Q: What does hybrid DFT (HSE06) give for O vacancy in the vicinity of the a-Al₂O₃/a-ZrO₂ interface (0.6 Å into the amorphous ZrO2 from interface 2, at a site bonded to 1 Al + 3 Zr) (remark: one site in one model; a nearby site is lower; a lower state of another sort isn't counted; a lower structure may be missing; this method missed its lab check; includes rebonding)?
A: The mass-weighted displacement ΔQ between the charge states (+2/0) is 14.7 amu^½ Å.

Q: What does DFT (r2SCAN) give for tin replacing silicon (Sn_Si) in sinoite (Si₂N₂O) (net spin 1 μB at charge -1 and 0 μB at charge -2) (remark: one charge is never the lowest (negative U))?
A: The mass-weighted displacement ΔQ between the charge states (-1/-2) is 5.30 amu^½ Å and the largest displacement of an atom between the charge states (-1/-2) is 0.85 Å.

Task: estimate the DFT (r2SCAN) result for nickel replacing silicon (Ni_Si) in zinc-blende SiGe in F4̄3m (an ordered alloy, net spin 1 μB at charge -1 and 2 μB at charge -2) (remark: the spin is unsure).
Answer: mass-weighted displacement ΔQ between the charge states (-1/-2) 1.79 amu^½ Å and largest displacement of an atom between the charge states (-1/-2) 0.07 Å

Task: estimate the DD-r2SCAN result for a silicon vacancy (V_Si) in 3C-SiC (net spin 2 μB at charge 0 and 3 μB at charge -1, in a metastable form at charge 0) (remark: may be a broken-symmetry spin state).
Answer: mass-weighted displacement ΔQ between the charge states (0/-1) 0.66 amu^½ Å and largest displacement of an atom between the charge states (0/-1) 0.05 Å

Q: What does hybrid DFT (HSE06) give for a Ga vacancy near the interface of Al2O3 on GaN(0001) (4.2 Å into the GaN from interface 2, the N face, (000-1), of GaN against Al2O3, at a site bonded to 4 N) (remark: one site in one model; the defect moves or rebonds away from this site; includes a wider rearrangement of the stack; not converged with the cell's size; this method missed its lab check; includes rebonding)?
A: The mass-weighted displacement ΔQ between the charge states (+3/0) is 13.0 amu^½ Å.

Task: estimate the HSE06+D3(BJ) result for a near-interfacial H_i defect in the a-HfO₂/single-layer MoS₂ heterostructure (5.4 Å into the amorphous HfO2 from interface 2, bonded to 1 O at charge +1, bonded to 3 Hf at charge -1) (remark: one site in one model; one charge is only metastable; this method missed its lab check; includes rebonding).
Answer: mass-weighted displacement ΔQ between the charge states (+1/-1) 10.5 amu^½ Å

Q: What does HISS give for vanadium (V, which isn't a vacancy) on Ga's site in InGaZnO4 in P2/m (with its cations ordered, net spin 1 μB at charge +1 and 2 μB at charge 0)?
A: The mass-weighted displacement ΔQ between the charge states (+1/0) is 2.99 amu^½ Å and the largest displacement of an atom between the charge states (+1/0) is 0.30 Å.

Q: What does hybrid DFT (HSE06) give for interstitial H near the interface of Si4O5N2 on Si(001) (0.9 Å into the Si from interface 2, bonded to 1 N at charge +1, bonded to 1 Si at charge -1) (remark: one site in one model; its depth differs with its charge; this method missed its lab check; includes rebonding)?
A: The mass-weighted displacement ΔQ between the charge states (+1/-1) is 3.9 amu^½ Å.

Q: What does DFT (r2SCAN) give for Mn on Hf's site in monoclinic HfO2 in P21/c (net spin 4 μB at charge -1 and 5 μB at charge -2)?
A: The mass-weighted displacement ΔQ between the charge states (-1/-2) is 2.72 amu^½ Å and the largest displacement of an atom between the charge states (-1/-2) is 0.24 Å.

Task: estimate the hybrid DFT (HSE06) result for Si on Ga's site next to a vacancy of N in wurtzite GaN in P63mc (net spin 1 μB at charge +3 and 0 μB at charge +2, in a metastable form at charge +3) (remark: one charge is never the lowest (negative U); the pair isn't bound at some charges).
Answer: mass-weighted displacement ΔQ between the charge states (+3/+2) 3.00 amu^½ Å and largest displacement of an atom between the charge states (+3/+2) 0.28 Å

Q: What does DD-r2SCAN give for Sn on Si's site next to a vacancy of Si in diamond cubic Si in Fd-3m (net spin 2 μB at charge 0 and 1 μB at charge -1) (remark: it has rearranged away from the named sites; the spin is unsure)?
A: The mass-weighted displacement ΔQ between the charge states (0/-1) is 0.78 amu^½ Å and the largest displacement of an atom between the charge states (0/-1) is 0.05 Å.

Q: What does hybrid DFT (HSE06) give for phosphorus replacing silicon (P_Si) in α-quartz SiO₂ in P3₂21 (net spin 0 μB at charge +1 and 1 μB at charge 0) (remark: one charge is never the lowest (negative U))?
A: The mass-weighted displacement ΔQ between the charge states (+1/0) is 4.71 amu^½ Å and the largest displacement of an atom between the charge states (+1/0) is 0.54 Å.

Q: What does hybrid DFT (HSE06) give for silicon replacing zirconium (Si_Zr) in monoclinic ZrO₂ in P2₁/c (net spin 0 μB at charge 0 and 1 μB at charge -1, in a metastable form at charge -1)?
A: The mass-weighted displacement ΔQ between the charge states (0/-1) is 1.82 amu^½ Å and the largest displacement of an atom between the charge states (0/-1) is 0.22 Å.

Task: estimate the DD-r2SCAN result for Be on In's site in bixbyite In2O3 in Ia-3 (on the In site with 6 O neighbours at a mean 2.19 Å, net spin 2 μB at charge +1 and 1 μB at charge 0) (remark: the same atoms are lower as another defect).
Answer: mass-weighted displacement ΔQ between the charge states (+1/0) 3.09 amu^½ Å and largest displacement of an atom between the charge states (+1/0) 0.17 Å

Q: What does hybrid DFT (HSE06) give for a cobalt interstitial (Coᵢ) in α-Al₂O₃ in R3̄c (net spin 1 μB at charge 0 and 0 μB at charge -1) (remark: one charge is never the lowest (negative U))?
A: The mass-weighted displacement ΔQ between the charge states (0/-1) is 6.34 amu^½ Å and the largest displacement of an atom between the charge states (0/-1) is 0.64 Å.

Q: What does DFT (r2SCAN) give for a vacancy of O in beta-Ga2O3 in C2/m (on the O site with 3 Ga neighbours at a mean 1.91 Å, net spin 0 μB at charge +2 and 1 μB at charge +1, in a metastable form at charge +2) (remark: one charge is never the lowest (negative U))?
A: The mass-weighted displacement ΔQ between the charge states (+2/+1) is 9.26 amu^½ Å and the largest displacement of an atom between the charge states (+2/+1) is 1.04 Å.

Q: What does HISS give for substitutional hafnium (Hf_C) in cubic diamond (C) (net spin 1 μB at charge +1 and 0 μB at charge 0)?
A: The mass-weighted displacement ΔQ between the charge states (+1/0) is 1.29 amu^½ Å and the largest displacement of an atom between the charge states (+1/0) is 0.13 Å.

Task: estimate the hybrid DFT (HSE06) result for interstitial H near the interface of SiO₂ on the polar faces of GaN (2.4 Å into the amorphous SiO2 from interface 2, the N face, (000-1), of GaN against SiO2, bonded to 1 O at charge +1, bonded to 1 Ga at charge -1) (remark: one site in one model; its depth differs with its charge; this method missed its lab check; includes rebonding).
Answer: mass-weighted displacement ΔQ between the charge states (+1/-1) 10.9 amu^½ Å

Task: estimate the hybrid DFT (HSE06) result for a dangling bond on an N atom bonded to three Ga, near SiO2/polar-Al0.25Ga0.75N interfaces (depth 1.1 Å in the Al0.25Ga0.75N, N-polar (000-1) face against SiO2, interface 2) (remark: one site in one model; the defect moves or rebonds away from this site; not converged with the cell's size; this method failed its lab check on Si and SiC; includes rebonding).
Answer: mass-weighted displacement ΔQ between the charge states (+1/0) 15.0 amu^½ Å

Task: estimate the hybrid DFT (HSE06) result for an O vacancy near the interface of amorphous HfO2 on amorphous InGa3Zn2O8 (0.2 Å into the amorphous HfO2 from interface 1, at a site bonded to 2 Hf + 1 In) (remark: one site in one model; one charge is only metastable; includes a wider rearrangement of the stack; a lower structure may be missing; this method missed its lab check; includes rebonding).
Answer: mass-weighted displacement ΔQ between the charge states (+2/0) 26.8 amu^½ Å

Task: estimate the hybrid DFT (HSE06) result for V_N near the Si₂N₂O/Si(001) interface (0.4 Å into the Si from interface 2, at a site bonded to 3 Si) (remark: one site in one model; one charge is only metastable; this method missed its lab check; includes rebonding).
Answer: mass-weighted displacement ΔQ between the charge states (+1/-1) 7.8 amu^½ Å

Task: estimate the hybrid DFT (HSE06) result for an O-vacancy defect near the SiO₂/Si(001) interface, structure 3 (5.6 Å into the amorphous SiO2 from interface 1, at a site bonded to 2 Si) (remark: one site in one model; a metastable level; not converged with the cell's size; this method missed its lab check; includes rebonding).
Answer: mass-weighted displacement ΔQ between the charge states (+2/+1) 11.7 amu^½ Å

Task: estimate the DFT (r2SCAN) result for manganese replacing hafnium (Mn_Hf) in ZrHfO₄ in Pc (net spin 2 μB at charge +1 and 3 μB at charge 0) (remark: the spin is unsure; may be a broken-symmetry spin state).
Answer: mass-weighted displacement ΔQ between the charge states (+1/0) 2.70 amu^½ Å and largest displacement of an atom between the charge states (+1/0) 0.15 Å

Q: What does HISS give for silicon replacing phosphorus (Si_P) in cubic InP in F4̄3m (net spin 1 μB at charge 0 and 0 μB at charge -1)?
A: The mass-weighted displacement ΔQ between the charge states (0/-1) is 2.43 amu^½ Å and the largest displacement of an atom between the charge states (0/-1) is 0.13 Å.

Q: What does hybrid DFT (HSE06) give for a hydrogen interstitial (Hᵢ) in β-Si₃N₄ (net spin 0 μB at charge +1 and 1 μB at charge 0, in a metastable form at charge 0) (remark: one charge is never the lowest (negative U))?
A: The mass-weighted displacement ΔQ between the charge states (+1/0) is 2.01 amu^½ Å and the largest displacement of an atom between the charge states (+1/0) is 0.18 Å.